{"formula": "aqueous complex formation ([Co(H2O)6]^2+ + C3H5O3^- = [Co(C3H5O3)(H2O)5]^+ + H2O)", "case": "ligand, in any protonation state: L-lactate", "xc": "LC-ωPBE-D3(BJ)/SMD//B3LYP-D4 with no outer waters", "remark": "the same calculation in ωB97M-V/SMD missed its lab check; the method's mean absolute error on like measurements is 8.8 log units", "log₁₀ K_bind (25 °C)": 5.5}
{"formula": "conversion of [Cu(H2O)6]²⁺ to dissolved [Cu(HPO4)(H2O)4] in water with uptake of one HPO4²⁻ and loss of 2 H2O", "case": "ligand, in any protonation state: phosphate", "xc": "ωB97M-V/C-PCM//B3LYP-D4 with no outer waters", "remark": "the same calculation in ωB97M-V/SMD missed its lab check", "log₁₀ K_bind (25 °C)": 24.0}
{"formula": "[Pd(H2O)4]²⁺ + C3H4N2 ⇌ [Pd(C3H4N2)(H2O)3]²⁺ + H2O in water", "case": "ligand, in any protonation state: imidazole", "xc": "r2SCAN-D4/SMD//B3LYP-D4 with 12 explicit outer waters", "remark": "the same calculation in ωB97M-V/SMD missed its lab check; the method's mean absolute error on like measurements is 1.9 log units; a structure keeps a stray imaginary mode", "log₁₀ K_bind (25 °C)": 11.8}
{"formula": "aqueous complexation reaction [Ru(H2O)6]3+ + N2H4 = [Ru(N2H4)(H2O)5]3+ + H2O", "case": "ligand, in any protonation state: hydrazine", "xc": "r2SCAN-D4/SMD//B3LYP-D4 with 12 explicit outer waters", "remark": "the same calculation in ωB97M-V/SMD missed its lab check; the method's mean absolute error on like measurements is 1.9 log units", "log₁₀ K_bind (25 °C)": 8.1}
{"formula": "the aqueous equilibrium [Pb(H2O)6]²⁺ + SO4²⁻ ⇌ [Pb(SO4)(H2O)3] + 3 H2O", "case": "ligand, in any protonation state: sulfate", "xc": "r2SCAN-D4/SMD//B3LYP-D4 with no outer waters", "remark": "the same calculation in ωB97M-V/SMD missed its lab check; the method's mean absolute error on like measurements is 8.8 log units", "log₁₀ K_bind (25 °C)": 12.2}
{"formula": "[Pt(H2O)4]²⁺ + C6H5N3 ⇌ [Pt(C6H5N3)(H2O)3]²⁺ + H2O in water", "case": "ligand, in any protonation state: benzotriazole", "xc": "LC-ωPBE-D3(BJ)/SMD//B3LYP-D4 with no outer waters", "remark": "the same calculation in ωB97M-V/SMD missed its lab check; the method's mean absolute error on like measurements is 8.8 log units", "log₁₀ K_bind (25 °C)": 12.6}
{"formula": "aqueous complexation reaction [Ga(NH3)(H2O)5]3+ + NH3 = [Ga(NH3)2(H2O)4]3+ + H2O", "xc": "ωB97M-V/SMD//B3LYP-D4 with 12 explicit outer waters plus a DLPNO-CCSD(T) correction found without them", "remark": "the same calculation in ωB97M-V/SMD missed its lab check; the method's mean absolute error on like measurements is 2.3 log units", "log₁₀ K_bind (25 °C)": 4.8}
{"formula": "aqueous equilibrium [Ru(H2O)6]³⁺ + C2H4O7P2⁴⁻ ⇌ [Ru(C2H5O7P2)(OH)(H2O)3]⁻ + 2 H2O", "case": "ligand, in any protonation state: 1-hydroxyethane-1,1-diphosphonate", "xc": "ωB97M-V/SMD//B3LYP-D4 with 12 explicit outer waters", "remark": "this method missed its lab check; the method's mean absolute error on like measurements is 1.8 log units", "log₁₀ K_bind (25 °C)": 22.9, "standard Gibbs free energy change for the reaction at 25 °C [kJ/mol]": -130.6}
{"formula": "[Sc(H2O)7]³⁺(aq) + C2H6O7P2²⁻(aq) ⇌ [Sc(C2H6O7P2)(H2O)5]⁺(aq) + 2 H2O", "case": "ligand, in any protonation state: 1-hydroxyethane-1,1-diphosphonate", "xc": "ωB97M-V/SMD//B3LYP-D4 with no outer waters", "remark": "this method missed its lab check; the method's mean absolute error on like measurements is 8.1 log units", "log₁₀ K_bind (25 °C)": 21.7, "standard Gibbs free energy change for the reaction at 25 °C [kJ/mol]": -123.9}
{"formula": "the aqueous equilibrium [Zn(H2O)6]²⁺ + I⁻ ⇌ [ZnI(H2O)5]⁺ + H2O", "xc": "DLPNO-CCSD(T)/CBS//B3LYP-D4 plus ωB97M-V/SMD solvation with no outer waters", "remark": "the same calculation in ωB97M-V/SMD missed its lab check; the method's mean absolute error on like measurements is 9.5 log units", "log₁₀ K_bind (25 °C)": 3.5}
{"formula": "the aqueous equilibrium [In(H2O)6]³⁺ + C3H4N2 ⇌ [In(C3H4N2)(H2O)5]³⁺ + H2O", "case": "ligand, in any protonation state: pyrazole", "xc": "PBE0-D3(BJ)/SMD//B3LYP-D4 with 12 explicit outer waters", "remark": "the same calculation in ωB97M-V/SMD missed its lab check; the method's mean absolute error on like measurements is 2.2 log units", "log₁₀ K_bind (25 °C)": 2.0}
{"formula": "reaction [Fe(H2O)6]³⁺ + C2H4NO2⁻ ⇌ [Fe(C2H5NO2)(OH)(H2O)4]²⁺ + H2O in aqueous solution", "case": "ligand, in any protonation state: glycinate", "xc": "LC-ωPBE-D3(BJ)/SMD//B3LYP-D4 with no outer waters", "remark": "the same calculation in ωB97M-V/SMD missed its lab check; the method's mean absolute error on like measurements is 8.8 log units", "log₁₀ K_bind (25 °C)": 25.6}
{"formula": "reaction of aqueous AgCl(H2O)3 with Cl⁻ to form AgCl2⁻ and 3 H2O", "xc": "PBE0-D3(BJ)/SMD//B3LYP-D4 with 12 explicit outer waters", "remark": "the same calculation in ωB97M-V/SMD missed its lab check; the method's mean absolute error on like measurements is 2.2 log units", "log₁₀ K_bind (25 °C)": 3.6}
{"formula": "aqueous complexation reaction [Ru(H2O)6]³⁺ + C3H6NO3⁻ = [Ru(C3H6NO3)(H2O)4]²⁺ + 2 H2O", "case": "ligand, in any protonation state: L-serinate", "xc": "r2SCAN-D4/SMD//B3LYP-D4 with no outer waters", "remark": "the same calculation in ωB97M-V/SMD missed its lab check; the method's mean absolute error on like measurements is 8.8 log units", "log₁₀ K_bind (25 °C)": 32.2}
{"formula": "binding of the C2H3O2⁻ anion to [Sn(H2O)5]²⁺ yielding [Sn(C2H4O2)(OH)(H2O)2]⁺ + 2 H2O in water", "case": "ligand, in any protonation state: acetate", "xc": "ωB97M-V/C-PCM//B3LYP-D4 with no outer waters", "remark": "the same calculation in ωB97M-V/SMD missed its lab check", "log₁₀ K_bind (25 °C)": 16.4}
{"formula": "formation of [Zn(C2H8N2)2(H2O)2]²⁺ from [Zn(C2H8N2)(H2O)4]²⁺ and C2H8N2 with release of 2 H2O in aqueous solution", "case": "ligand, in any protonation state: ethylenediamine", "xc": "PBE0-D3(BJ)/SMD//B3LYP-D4 with 12 explicit outer waters", "remark": "the same calculation in ωB97M-V/SMD missed its lab check; the method's mean absolute error on like measurements is 2.2 log units; a structure keeps a stray imaginary mode", "log₁₀ K_bind (25 °C)": 8.0}
{"formula": "binding of the C2H3O2⁻ anion to [Sn(H2O)5]²⁺ yielding [Sn(C2H3O2)(H2O)3]⁺ + 2 H2O in water", "case": "ligand, in any protonation state: acetate", "xc": "PBE0-D3(BJ)/SMD//B3LYP-D4 with 12 explicit outer waters", "remark": "the same calculation in ωB97M-V/SMD missed its lab check; the method's mean absolute error on like measurements is 2.2 log units", "log₁₀ K_bind (25 °C)": 2.6}
{"formula": "the aqueous equilibrium [In(H2O)6]³⁺ + C2H4N4 ⇌ [In(C2H4N4)(H2O)5]³⁺ + H2O", "case": "ligand, in any protonation state: 3-amino-1,2,4-triazole", "xc": "LC-ωPBE-D3(BJ)/SMD//B3LYP-D4 with no outer waters", "remark": "the same calculation in ωB97M-V/SMD missed its lab check; the method's mean absolute error on like measurements is 8.8 log units", "log₁₀ K_bind (25 °C)": 5.7}
{"formula": "binding of the CH2N5⁻ anion to [Pb(H2O)6]²⁺ yielding [Pb(CH2N5)(H2O)4]⁺ + 2 H2O in water", "case": "ligand, in any protonation state: 5-aminotetrazolate", "xc": "ωB97M-V/C-PCM//B3LYP-D4 with no outer waters", "remark": "the same calculation in ωB97M-V/SMD missed its lab check", "log₁₀ K_bind (25 °C)": 8.0}
{"formula": "[Cr(H2O)6]3+ + F- = [CrF(H2O)5]2+ + H2O (aqueous)", "xc": "ωB97M-V/SMD//B3LYP-D4 with no outer waters", "remark": "this method missed its lab check; the method's mean absolute error on like measurements is 8.1 log units", "log₁₀ K_bind (25 °C)": 24.6, "standard Gibbs free energy change for the reaction at 25 °C [kJ/mol]": -140.5}
{"formula": "the aqueous equilibrium [ZrF6]²⁻ + F⁻ ⇌ [ZrF7]³⁻", "xc": "PBE0-D3(BJ)/SMD//B3LYP-D4 with no outer waters", "remark": "the same calculation in ωB97M-V/SMD missed its lab check; the method's mean absolute error on like measurements is 8.8 log units", "log₁₀ K_bind (25 °C)": -3.7}
{"formula": "aqueous complex formation ([Fe(H2O)6]^2+ + C3H3N2^- = [Fe(C3H4N2)(OH)(H2O)4]^+ + H2O)", "case": "ligand, in any protonation state: pyrazole", "xc": "PBE0-D3(BJ)/SMD//B3LYP-D4 with no outer waters", "remark": "the same calculation in ωB97M-V/SMD missed its lab check; the method's mean absolute error on like measurements is 8.8 log units", "log₁₀ K_bind (25 °C)": 14.6}
{"formula": "[Ga(H2O)6]³⁺(aq) + C2H6O7P2²⁻(aq) ⇌ [Ga(C2H6O7P2)(H2O)4]⁺(aq) + 2 H2O", "case": "ligand, in any protonation state: 1-hydroxyethane-1,1-diphosphonate", "xc": "PBE0-D3(BJ)/SMD//B3LYP-D4 with 12 explicit outer waters", "remark": "the same calculation in ωB97M-V/SMD missed its lab check; the method's mean absolute error on like measurements is 2.2 log units", "log₁₀ K_bind (25 °C)": 9.7}
{"formula": "aqueous complex formation ([Co(H2O)6]^2+ + C2H2N3^- = [Co(C2H2N3)(H2O)5]^+ + H2O)", "case": "ligand, in any protonation state: 1,2,3-triazole", "xc": "ωB97M-V/C-PCM//B3LYP-D4 with no outer waters", "remark": "the same calculation in ωB97M-V/SMD missed its lab check", "log₁₀ K_bind (25 °C)": 11.4}